compound & case & functional & remark & result \\
\hline
amorphous In-Ga mixed oxide with a molar In-to-Ga ratio of 1:1 & O atom (neighbours Ga at 2.00 Å (which has 5 O), In at 2.09 Å (5 O), In at 2.13 Å (6 O)), defect-free, quenched sample 7, 1 eV broadening, energy scale calibrated to ZnO's measured peak & r2SCAN with half a core hole & not checked against measurements; a learned potential made the glass & maximum cross-section σ_max of the 1st of 3 O K-edge absorption peaks 0.79 Mb; O K-edge XAS intensity at the top of peak 2 of 3 (as a cross section) 1.23 Mb; O K-edge XANES intensity at the top of peak 3 of 3 (as a cross section) 0.94 Mb \\
amorphous In-Ga-Zn-O (In:Ga:Zn = 2:1:3) & O atom (neighbours Zn at 1.86 Å (which has 4 O), Zn at 1.90 Å (4 O), In at 2.09 Å (5 O)), defect-free, quenched sample 3, 1 eV broadening, energy scale calibrated to ZnO's measured peak & r2SCAN with a full core hole & not checked against measurements; a learned potential made the glass & maximum cross-section σ_max of the 1st of 3 O K-edge absorption peaks 1.13 Mb; O K-edge XAS intensity at the top of peak 2 of 3 (as a cross section) 0.66 Mb; O K-edge XANES intensity at the top of peak 3 of 3 (as a cross section) 0.51 Mb \\
amorphous Ga-Zn mixed oxide with a molar Ga-to-Zn ratio of 5:1 & O atom (of a hydroxyl; neighbours Ga at 1.86 Å (which has 5 O), Ga at 1.94 Å (5 O); H at 0.997 Å; 1.0 Å from the defect) at interstitial H (charge +1; as a hydroxyl; nearest metals Ga at 2.3 Å, Ga at 2.3 Å, Ga at 2.5 Å, Ga at 3.3 Å and Ga at 3.3 Å), 1 eV broadening, energy scale calibrated to ZnO's measured peak & r2SCAN with a full core hole & not checked against measurements; a learned potential made the glass & maximum cross-section σ_max of the 1st of 3 O K-edge absorption peaks 1.00 Mb; O K-edge XAS intensity at the top of peak 2 of 3 (as a cross section) 1.07 Mb; O K-edge XANES intensity at the top of peak 3 of 3 (as a cross section) 0.45 Mb \\
amorphous Ga-Zn oxide (Ga:Zn = 2:1) & O atom (neighbours Ga at 1.84 Å (which has 4 O), Ga at 1.87 Å (4 O), Zn at 1.93 Å (4 O)), defect-free, quenched sample 5, 1 eV broadening, energy scale calibrated to ZnO's measured peak & LAK with a full core hole on r2SCAN geometries & not checked against measurements; a learned potential made the glass & maximum cross-section σ_max of the 1st of 2 O K-edge absorption peaks 1.05 Mb; O K-edge XAS intensity at the top of peak 2 of 2 (as a cross section) 0.87 Mb \\
amorphous Ga-Zn mixed oxide with a molar Ga-to-Zn ratio of 1:2 & O atom (neighbours Ga at 1.80 Å (which has 4 O), Zn at 1.91 Å (4 O), Zn at 1.92 Å (4 O)), defect-free, quenched sample 5, 1 eV broadening, energy scale calibrated to ZnO's measured peak & r2SCAN with half a core hole & not checked against measurements; a learned potential made the glass & maximum cross-section σ_max of the 1st of 2 O K-edge absorption peaks 0.71 Mb; O K-edge XAS intensity at the top of peak 2 of 2 (as a cross section) 1.08 Mb \\
amorphous InGaZnO4 (cooled at 3 K/ps) & O atom (neighbours Ga at 1.85 Å (which has 5 O), Zn at 1.92 Å (4 O), In at 2.22 Å (6 O)), defect-free, quenched sample 5, 1 eV broadening, energy scale calibrated to ZnO's measured peak & LAK with a full core hole on r2SCAN geometries & not checked against measurements; a learned potential made the glass & maximum cross-section σ_max of the 1st of 3 O K-edge absorption peaks 1.42 Mb; O K-edge XAS intensity at the top of peak 2 of 3 (as a cross section) 0.72 Mb; O K-edge XANES intensity at the top of peak 3 of 3 (as a cross section) 0.42 Mb \\
amorphous In-Ga-Zn oxide (In:Ga:Zn = 1:1:4) & O atom (neighbours Zn at 1.88 Å (which has 3 O), Zn at 1.99 Å (4 O), In at 2.22 Å (5 O), In at 2.39 Å (6 O); 2.98 Å from the defect) at an O vacancy (charge +2; the missing O was bonded to 1 Ga and 2 Zn; nearest metals Zn at 2.1 Å, Zn at 2.3 Å, Ga at 2.9 Å, Zn at 3.1 Å and Zn at 3.2 Å), 1 eV broadening, energy scale calibrated to ZnO's measured peak & LAK with a full core hole on r2SCAN geometries & not checked against measurements; a learned potential made the glass & maximum cross-section σ_max of the 1st of 3 O K-edge absorption peaks 1.07 Mb; O K-edge XAS intensity at the top of peak 2 of 3 (as a cross section) 0.73 Mb; O K-edge XANES intensity at the top of peak 3 of 3 (as a cross section) 0.36 Mb \\
amorphous In-Ga-Zn-O (In:Ga:Zn = 1:1:2) & O atom (neighbours Zn at 1.87 Å (which has 3 O), Zn at 2.06 Å (4 O), In at 2.23 Å (5 O), In at 2.30 Å (5 O); 3.11 Å from the defect) at an O vacancy (charge +2; the missing O was bonded to 2 In and 2 Zn; nearest metals Zn at 2.3 Å, In at 2.3 Å, In at 2.4 Å, Zn at 2.9 Å and Zn at 3.2 Å), 1 eV broadening, energy scale calibrated to ZnO's measured peak & LAK with a full core hole on r2SCAN geometries & not checked against measurements; a learned potential made the glass; includes a lasting rearrangement of the glass & maximum cross-section σ_max of the 1st of 4 O K-edge absorption peaks 1.23 Mb; O K-edge XAS intensity at the top of peak 2 of 4 (as a cross section) 0.80 Mb; O K-edge XANES intensity at the top of peak 3 of 4 (as a cross section) 0.61 Mb; σ_peak (O K-edge, peak 4 of 4) 0.40 Mb \\
amorphous Ga-Zn mixed oxide with a molar Ga-to-Zn ratio of 1:1 & O atom (neighbours Ga at 1.84 Å (which has 4 O), Ga at 1.86 Å (4 O), Zn at 1.95 Å (4 O)), defect-free, quenched sample 8, rearranged to a lower form, 1 eV broadening, energy scale calibrated to ZnO's measured peak & LAK with a full core hole on r2SCAN geometries & not checked against measurements; a learned potential made the glass & maximum cross-section σ_max of the 1st of 3 O K-edge absorption peaks 0.96 Mb; O K-edge XAS intensity at the top of peak 2 of 3 (as a cross section) 1.25 Mb; O K-edge XANES intensity at the top of peak 3 of 3 (as a cross section) 0.37 Mb \\
amorphous In-Ga mixed oxide with a molar In-to-Ga ratio of 1:5 & O atom (neighbours Ga at 1.80 Å (which has 4 O), Ga at 1.85 Å (5 O), Ga at 1.93 Å (5 O)), defect-free, quenched sample 1, 1 eV broadening, energy scale calibrated to ZnO's measured peak & LAK with a full core hole on r2SCAN geometries & not checked against measurements; a learned potential made the glass & maximum cross-section σ_max of the 1st of 3 O K-edge absorption peaks 1.14 Mb; O K-edge XAS intensity at the top of peak 2 of 3 (as a cross section) 0.90 Mb; O K-edge XANES intensity at the top of peak 3 of 3 (as a cross section) 0.88 Mb \\
amorphous In₂O₃ (a-In₂O₃) & O atom (neighbours In at 2.01 Å (which has 5 O), In at 2.08 Å (5 O), In at 2.09 Å (5 O); 2.44 Å from the defect) at an O vacancy (charge +2; the missing O was bonded to 3 In; nearest metals In at 2.1 Å, In at 2.2 Å, In at 2.4 Å, In at 2.8 Å and In at 3.3 Å), 1 eV broadening, energy scale calibrated to ZnO's measured peak & LAK with a full core hole on r2SCAN geometries & not checked against measurements; a learned potential made the glass & maximum cross-section σ_max of the 1st of 3 O K-edge absorption peaks 0.74 Mb; O K-edge XAS intensity at the top of peak 2 of 3 (as a cross section) 0.75 Mb; O K-edge XANES intensity at the top of peak 3 of 3 (as a cross section) 0.60 Mb \\
amorphous In-Ga-Zn-O (In:Ga:Zn = 3:2:1) & O atom (neighbours Ga at 1.89 Å (which has 4 O), Zn at 1.93 Å (4 O), In at 2.09 Å (6 O)), defect-free, quenched sample 5, 1 eV broadening, energy scale calibrated to ZnO's measured peak & r2SCAN with half a core hole & not checked against measurements; a learned potential made the glass & maximum cross-section σ_max of the 1st of 4 O K-edge absorption peaks 1.18 Mb; O K-edge XAS intensity at the top of peak 2 of 4 (as a cross section) 0.90 Mb; O K-edge XANES intensity at the top of peak 3 of 4 (as a cross section) 0.79 Mb; σ_peak (O K-edge, peak 4 of 4) 0.81 Mb \\